DFT results

Calculations on Pm2AgHg [Fm-3m] with r²SCAN+rVV10 yield a bulk modulus of 69 GPa.
With r2SCAN, we obtain for SrAlGeH [No. 156] a computed band gap of 1.02 eV.
With HSE06, we obtain for HgZn₂Te₃ [No. 9] a computed least direct gap of 1.44 eV.
With r2SCAN, we obtain for Fe₇Ni₃ [No. 12] a formation energy of -0.04 eV/atom.
Calculations on the (0001) facet of Zr₈C₃O₂ [No. 166] with r2SCAN yield a surface energy of 1.74 J/m2.
Calculations on ZnNi₄O₅ [No. 12] (temperature: 300, grain: 1) with r²SCAN+U yield a share of the heat-carrying phonons' scattering that is by four-phonon collisions at 300 K by the Boltzmann equation in r2SCAN+U of 7.8 % and a free path beyond which half of the heat is carried at 300 K by the Boltzmann equation in r2SCAN+U of 123.4 nm.
Calculations on Na₆Ca₃U₂O₁₂ [No. 5] with r2SCAN yield a computed band gap of 2.15 eV.
Calculations on Zn2SnS4 [I-42m] with r²SCANh yield a computed least direct gap of 2.86 eV, a computed band gap with spin-orbit coupling of 2.85 eV, a density of 3.98 g/cm³ and an energy above competing phases of 39 meV/atom.
Calculations on Ta₂Nb₂AuC₃ [No. 194] with r²SCAN, from the optical spectrum yield a plasma energy of the free electrons of 3.80 eV.
Calculations on the (11-22) facet of ZrAsH [No. 187] with r2SCAN yield a surface energy of 1.65 J/m2.
Calculations on K₂Zn₃SiAs₄ [No. 21] with r2SCAN yield a density of 4.29 g/cm³, an energy above competing phases of 30 meV/atom and a cohesive energy of 2.67 eV/atom.
Calculations on YCu₂Si₂ [No. 139] with r²SCAN+rVV10 yield a width of the hyperbolic range of photon energy of 0.00 eV, a chroma C* of 5, a lightness L* of 75, a redness a* of 5, a yellowness b* of 0.0 and a least plasma energy over polarisations of 5.01 eV.
Calculations on Nd₅ThSb₆ [No. 12] with r²SCAN+rVV10 yield a formation energy of -1.41 eV/atom.
With r2SCAN, we obtain for the (112) facet of Ti₆TaRh₅ [No. 123] a work function of 3.97 eV.
Calculations on ScHfSn [No. 129] (gap: HSE06, wavelength: 248, period: 100, width: 30, height: 150) with PBEsol, with independent particles yield a film's refractive index n at 248 nm of 2.33 and a film's extinction coefficient k at 248 nm of 2.20.
With PBEsol with the coupling to phonons, we obtain for NaHg₇ [No. 225] (remark: relaxed again to a volume 9% smaller than its try's) a Sommerfeld coefficient γ of 10.83 mJ/(mol K²).
Calculations on Co₅GaB₂ [No. 71] with r2SCAN yield a shear modulus of 99 GPa and a Young's modulus of 256 GPa.
Calculations on Cs₂SiSe₄ [No. 12] with a fit to the RPA's screening (on r²SCAN's bands) yield an inverse range of the screening of 1.16 Å⁻¹.
With r2SCAN, we obtain for the (001) surface of BaGe2O5 [Cmce] an ionization energy of 5.02 eV.
With r²SCAN, static, by perturbation theory, we obtain for InNb₃O₉ [No. 4] a largest static d for like polarisations of 5.13 pm/V and a powder-averaged static d of 3.019 pm/V.
Calculations on Co₄InO₈ [No. 216] with r²SCAN+U yield a free path beyond which half of the heat is carried at 300 K by the Boltzmann equation in r2SCAN+U of 88.9 nm, a share of the heat-carrying phonons' scattering that is by four-phonon collisions at 300 K by the Boltzmann equation in r2SCAN+U of 2.3 % and a rise in the lattice thermal conductivity in r2SCAN+U at 300 K with one isotope of each element of 0.1 %.
With r2SCAN, we obtain for the (111) facet of CaSc₂Te₄ [No. 10] a surface energy of 0.32 J/m2.
Calculations on SrCoRuO₅ [No. 14] with r2SCAN yield a density of 5.58 g/cm³, an energy above competing phases of 60 meV/atom and a cohesive energy of 5.10 eV/atom.
With r²SCAN+U, we obtain for SrNi2(AsO4)2 [R-3] a bulk modulus of 73 GPa.
With r²SCAN+rVV10, we obtain for Ba(N3)2 [P21/m] a net magnetic moment of 0.00 μB/atom.
Calculations on Cd₄BeTe₅ [No. 82] with r²SCAN+rVV10 with the gap of HSE06, with independent particles yield a highest principal long-wave refractive index of 2.70 and an energy of the single oscillator that stands for its dispersion of 4.7 eV.
Calculations on Bi2In2Se5 [P3m1] with HSE06 yield a computed least direct gap of 0.80 eV.
With r2SCAN, we obtain for Sr₂YTaO₆ [No. 225] a bulk modulus of 153 GPa.
With r²SCAN+rVV10, we obtain for the (001) facet of Ag₂CuAsS₄ [No. 82] (remark: may be polar) a surface energy of 1.02 J/m2.
With r2SCAN, we obtain for the (001) facet of KCuMnSe₃ [No. 11] a surface energy of 0.26 J/m2.
Calculations on the (01-18) facet of Hf₂ZrC₂ [No. 166] with r2SCAN yield a surface energy of 1.94 J/m2.
With PBEsol, we obtain for FeNi7 [Fm-3m] a phonon-limited resistivity at 300 K along the best direction of 2.03 μΩ cm, a mean spin polarisation of a current that phonons alone scatter of 87 %, a size of the mean spin polarisation of a current that phonons alone scatter of 87 % and a largest spin polarisation along any direction of a current that phonons alone scatter of 87 %.